Task: estimate the r2SCAN+SOC result for Mg2Cd3Se3Te2 (space group R3m).
Answer: calculated lowest direct bandgap 0.610 eV

Task: estimate the M06-SX result for ordered WSe1.5Te0.5 (space group P3m1, #156) (+1.5% equibiaxial strain in (0001)).
Answer: calculated lowest direct bandgap 1.373 eV

Q: What does DD-r2SCANH give for C40 chromium disilicide (-3% equibiaxial strain in (0001))?
A: The calculated lowest direct bandgap is 1.221 eV.
When unstrained CrSi2 (P6222) is measured, the smallest direct gap is 0.67 eV (optical absorption).

Task: estimate the HSE06 result for chalcopyrite CuBSe2.
Answer: calculated lowest direct bandgap 2.414 eV

Task: estimate the B3PW91 result for B7NP6 (space group I-4m2, #119) (uniaxial strain ε = -1.2% along [001]).
Answer: calculated lowest direct bandgap 1.759 eV

Q: What does r2SCAN+rVV10 give for NaBaAgGeSe4 (space group I-4, #82) (fixed NaBaAgSnSe4 cell)?
A: The calculated lowest direct bandgap is 1.465 eV.

Q: What does HSE06+D3(BJ) give for TaNb2S6H3 (space group Cm, #8) (fixed TaNb2Se6H3 cell)?
A: The calculated lowest direct bandgap is 2.494 eV.

Task: estimate the GW (G₀W₀@r2SCAN) result for barium cyanamide (space group R-3m, #166) (-1% equibiaxial strain in (0001)).
Answer: calculated lowest direct bandgap 5.831 eV

Task: estimate the HSE06 result for PbHgS2 (space group Amm2, #38) (fixed PbSnS2 cell) (remark: doubtful: the gap is so narrow that the bands may be crossed or inverted).
Answer: calculated lowest direct bandgap 1.427 eV

Task: estimate the HSE12s result for L21 TaFe2Al (+2.4% equibiaxial strain in (110)).
Answer: calculated lowest direct bandgap 1.473 eV

Task: estimate the r2SCAN result for Sr3Y2O6 (space group I4/mmm).
Answer: calculated lowest direct bandgap 3.458 eV

Task: estimate the HSE06 result for BeAg2SnTe3Se (space group P1, #1).
Answer: calculated lowest direct bandgap 1.239 eV

Q: What does r2SCANh give for hexagonal magnesium boron nitride ((0001) in-plane biaxial strain of +1.5%, no out-of-plane cell relaxation)?
A: The calculated lowest direct bandgap is 2.382 eV, the strain energy is 4.269 meV/atom and the average in-plane stress (tensile positive) is 3.577 GPa.

Task: estimate the MS1 result for ordered Mg0.5Zn0.5S (space group P3m1, #156) (uniaxial strain ε = +2% along [1-100]).
Answer: calculated lowest direct bandgap 2.916 eV

Task: estimate the HSE06 result for hafnium oxide (space group P42/nmc, #137) (+1.2% equibiaxial strain in (100)).
Answer: calculated lowest direct bandgap 6.392 eV, strain energy 2.615 meV/atom and average in-plane stress (tensile positive) 3.406 GPa
When unstrained HfO2 (phase not stated) is measured, the smallest direct gap is 5.9 eV.

Q: What does HISS give for GaSb3Se4Te2 (space group R3m, #160) (+1.6% equibiaxial strain in (0001))?
A: The calculated lowest direct bandgap is 0.717 eV.

Task: estimate the HSE06 result for RbZnInBr6 (space group P312, #149).
Answer: calculated lowest direct bandgap 3.962 eV, mh* (harmonic average over directions) 1.416 mₑ, shear modulus (VRH average) 5.98 GPa, polycrystalline Young's modulus (Hill) 15.78 GPa, C11 32.71 GPa and C12 15.54 GPa

Task: estimate the GW (G₀W₀@PBEsol) result for Na2HfI6 (space group R-3, #148).
Answer: calculated lowest direct bandgap 3.853 eV

Task: estimate the r2SCAN result for Sc2Ti2O7 (space group C2/m, #12).
Answer: calculated lowest direct bandgap 4.339 eV

Task: estimate the LDA result for AgAuCuNbTe4 (space group P222, #16).
Answer: calculated lowest direct bandgap 1.258 eV

Q: What does r2SCAN0+SOC give for InGaAl4N3P3 (space group Cm) (+1.5% uniaxial strain along [100])?
A: The calculated lowest direct bandgap is 2.013 eV, the strain energy is 1.987 meV/atom and the uniaxial stress σ (positive in tension) is 2.737 GPa.

Q: What does HISS give for Bi3S3O2 (space group I4/mmm, #139) ([100] axis strained by +3%, remaining dimensions unchanged)?
A: The calculated lowest direct bandgap is 1.001 eV.

Task: estimate the PBEsol result for Ag2AuTlTiO4 (space group P-42m, #111).
Answer: calculated lowest direct bandgap 0.930 eV

Q: What does vdW-DF give for RbPtO6I (space group P312) (-1.6% biaxial strain in the (11-20) plane)?
A: The calculated lowest direct bandgap is 1.102 eV.